Simulation summary

GGA-PBEsol run on CdSiPBi (I212121, orthorhombic), +2.4% uniaxial deformation along [010] finished: wavenumber of the lowest-lying optical phonon at the Brillouin zone centre (negative if imaginary) = 31.44 cm^-1
HSE run on Mo2CuGa (Pmmm, orthorhombic), lattice parameters set to V2CuGa values (remark: doubtful) finished: wavenumber of the lowest-lying optical phonon at the Brillouin zone centre (negative if imaginary) = 58.89 cm^-1
r²SCAN run on SiGe (P63mc) finished: wavenumber of the lowest-lying optical phonon at the Brillouin zone centre (negative if imaginary) = 43.62 cm^-1
PET-OMat-S (machine-learned potential) run on Nb3Ti3Ge2Si (P-62m, hexagonal) finished: wavenumber of the lowest-lying optical phonon at the Brillouin zone centre (negative if imaginary) = 139.8 cm^-1
HISS run on SrGe3Si (I4mm, tetragonal) finished: wavenumber of the lowest-lying optical phonon at the Brillouin zone centre (negative if imaginary) = 83.19 cm^-1
GGA-PBEsol run on CaPdGa2Ge (I4mm, tetragonal) finished: wavenumber of the lowest-lying optical phonon at the Brillouin zone centre (negative if imaginary) = 94.32 cm^-1, phonon-induced electrical resistivity parallel to the basal plane at 300 K = 16.05 micro-ohm cm, c-axis electron-phonon resistivity at 300 K = 22.19 micro-ohm cm, electron-phonon coupling constant λ = 0.451, electron mean free path λ (300 K) = 7.915 nm
r²SCAN run on B2 MnPd (Pm-3m), +2% biaxial strain in the (110) plane, other dimensions held (remark: not the ground state) finished: wavenumber of the lowest-lying optical phonon at the Brillouin zone centre (negative if imaginary) = 178.7 cm^-1
GGA-PBEsol run on ordered TiPtNiIn0.5Al0.5 (P-4m2, tetragonal), at 6 gigapascals finished: wavenumber of the lowest-lying optical phonon at the Brillouin zone centre (negative if imaginary) = 74.26 cm^-1
PET-OMat-S (machine-learned potential) run on Pt2MgGa (P4/mmm, tetragonal) finished: wavenumber of the lowest-lying optical phonon at the Brillouin zone centre (negative if imaginary) = 58.50 cm^-1
r²SCAN run on ordered MoGe0.25Sn0.75 (P-6m2, hexagonal) finished: wavenumber of the lowest-lying optical phonon at the Brillouin zone centre (negative if imaginary) = 71.61 cm^-1
r²SCAN run on K5AuBr4 (C2/m, monoclinic) finished: wavenumber of the lowest-lying optical phonon at the Brillouin zone centre (negative if imaginary) = 35.80 cm^-1, average ε∞ = 2.688, isotropically averaged refractive index n(λ → ∞) = 1.640
HSE run on Ga4AsBi3 (I-42m, tetragonal), lattice parameters set to Ga4AsSb3 values finished: wavenumber of the lowest-lying optical phonon at the Brillouin zone centre (negative if imaginary) = 34.40 cm^-1
optB88-vdW run on CaLa2Ir (R3m, rhombohedral), at 6 gigapascals finished: wavenumber of the lowest-lying optical phonon at the Brillouin zone centre (negative if imaginary) = 78.64 cm^-1
LDA run on AlTe (Fm-3m, cubic), +1.5% uniaxial deformation along [001] finished: wavenumber of the lowest-lying optical phonon at the Brillouin zone centre (negative if imaginary) = 115.1 cm^-1
HSE03 run on CaNiPN (P4/nmm, tetragonal) finished: wavenumber of the lowest-lying optical phonon at the Brillouin zone centre (negative if imaginary) = 159.2 cm^-1
SevenNet-0 (machine-learned potential) run on ordered Mg0.75Cd0.25O (P-43m, cubic) finished: wavenumber of the lowest-lying optical phonon at the Brillouin zone centre (negative if imaginary) = 135.5 cm^-1
PET-MAD-S 1.6 (machine-learned potential) run on La4Pd2Zn2BC (I4/mmm, tetragonal), +2.4% uniaxial deformation along [100] finished: wavenumber of the lowest-lying optical phonon at the Brillouin zone centre (negative if imaginary) = 29.39 cm^-1
GGA-PBEsol run on MgAgTe2 (Amm2, orthorhombic) finished: wavenumber of the lowest-lying optical phonon at the Brillouin zone centre (negative if imaginary) = 56.12 cm^-1, electron-phonon coupling constant λ = 0.438, electron mean free path λ (300 K) = 5.445 nm
GGA-PBEsol run on TiIr7 (Fm-3m, cubic) finished: wavenumber of the lowest-lying optical phonon at the Brillouin zone centre (negative if imaginary) = 104.1 cm^-1
r²SCAN run on CsRbSr2P2 (P4mm) finished: wavenumber of the lowest-lying optical phonon at the Brillouin zone centre (negative if imaginary) = 30.95 cm^-1
GGA-PBEsol run on CaMgZn2In (I-4m2, tetragonal) finished: wavenumber of the lowest-lying optical phonon at the Brillouin zone centre (negative if imaginary) = 89.61 cm^-1
GGA-PBEsol run on CrSnO2 (P63/mmc, hexagonal), -0.75% (11-20) biaxial strain finished: wavenumber of the lowest-lying optical phonon at the Brillouin zone centre (negative if imaginary) = 33.55 cm^-1
GGA-PBEsol run on AgZn2AlO4 (I-42m) finished: wavenumber of the lowest-lying optical phonon at the Brillouin zone centre (negative if imaginary) = 60.16 cm^-1
PET-OMAD-S (machine-learned potential) run on RbKMgH4 (I4mm) finished: wavenumber of the lowest-lying optical phonon at the Brillouin zone centre (negative if imaginary) = 89.85 cm^-1
PET-OMAD-S+D3(BJ) (machine-learned potential) run on Zr2SnS5Se (P3m1, trigonal), at 1 gigapascals finished: wavenumber of the lowest-lying optical phonon at the Brillouin zone centre (negative if imaginary) = 36.09 cm^-1
r²SCAN run on NaInRuH6 (P312, trigonal) finished: wavenumber of the lowest-lying optical phonon at the Brillouin zone centre (negative if imaginary) = 108.7 cm^-1
PET-OMat-S+D3(BJ) (machine-learned potential) run on ZrSn2S3Se3 (P3m1, trigonal), +0.5% (0001) biaxial strain finished: wavenumber of the lowest-lying optical phonon at the Brillouin zone centre (negative if imaginary) = 20.03 cm^-1
PET-OMat-S (machine-learned potential) run on CaYPd2 (P4/mmm, tetragonal) finished: wavenumber of the lowest-lying optical phonon at the Brillouin zone centre (negative if imaginary) = 83.22 cm^-1
rVV10 run on PtNO2F6 (Cmmm, orthorhombic) finished: wavenumber of the lowest-lying optical phonon at the Brillouin zone centre (negative if imaginary) = -26.02 cm^-1
r²SCAN run on Sc2GaN3 (C2/c, monoclinic) finished: wavenumber of the lowest-lying optical phonon at the Brillouin zone centre (negative if imaginary) = 59.67 cm^-1
HSE run on Ag2Zn (Fmmm, orthorhombic) finished: wavenumber of the lowest-lying optical phonon at the Brillouin zone centre (negative if imaginary) = 92.72 cm^-1
CHGNet 0.3.0 (machine-learned potential) run on Ti3Co2Ir3 (P-62m, hexagonal), under uniaxial strain of -3.6% in the [0001] direction, other dimensions fixed finished: wavenumber of the lowest-lying optical phonon at the Brillouin zone centre (negative if imaginary) = 59.23 cm^-1